Calculated properties

Compound & Space group & Case & Method & Density of states within about 0.2 eV of the Fermi level [states/eV per atom] & Mean Fermi velocity [10⁵ m/s] \\
\hline
RuAl (ruthenium aluminide) & I4$_{1}$/amd, no. 141 & in the RuPt lattice & HSE12s+SOC & 0.835 & 3.300 \\